Simulation summary

CdGeIrO6 [P-31c] was studied in DFT-HSE06, where its calculated least direct gap equals 1.67 eV.

Within DFT-HSE06, Ba2Cu3O7PbY [Cm] is found to have a calculated least direct gap of 2.34 eV and a calculated band gap with spin-orbit coupling of 2.04 eV.

Na2CuP4O12 [C2/c] was studied in DFT-HSE06, where its calculated least direct gap equals 4.69 eV.

AcS3Sb [P2_1/m] was studied in DFT-HSE06, where its calculated least direct gap equals 2.74 eV, its calculated band gap with spin-orbit coupling equals 2.53 eV and its calculated least direct gap with spin-orbit coupling equals 2.71 eV.

Within DFT-r2SCAN, Li3IO4 [Pmn21] is found to have a calculated least direct gap of 4.01 eV and a calculated band gap with spin-orbit coupling of 3.76 eV.

F6SnSr [P312] was studied in DFT-HSE06, where its calculated least direct gap equals 8.06 eV, its calculated band gap with spin-orbit coupling equals 8.03 eV and its calculated least direct gap with spin-orbit coupling equals 8.05 eV.

Within DFT-HSE06, Rb2Sr2TeO6 [C2/m] is found to have a calculated least direct gap of 4.03 eV, a calculated band gap with spin-orbit coupling of 3.97 eV and a calculated least direct gap with spin-orbit coupling of 4.03 eV.

Within DFT-HSE06, FrCuF3 [I4/mcm] is found to have a calculated least direct gap of 4.96 eV and a calculated band gap with spin-orbit coupling of 4.95 eV.

Within DFT-HSE06, BaGeS2 [P2_1/c] is found to have a calculated least direct gap of 2.61 eV and a calculated band gap with spin-orbit coupling of 2.60 eV.

platinum(IV) selenide [R-3m] was studied in GW (G0W0@HSE06), where its calculated least direct gap equals 1.23 eV, its quasiparticle weight at valence top equals 0.77, its quasiparticle weight at conduction bottom equals 0.78 and its calculated least direct gap with spin-orbit coupling equals 1.21 eV.

Within DFT-HSE06, C14H15IO4S [P-1] is found to have a calculated least direct gap of 4.48 eV, a calculated band gap with spin-orbit coupling of 4.34 eV and a calculated least direct gap with spin-orbit coupling of 4.44 eV.

Within DFT-HSE06, BrF2MnNa [P2_1/m] is found to have a calculated least direct gap of 4.97 eV.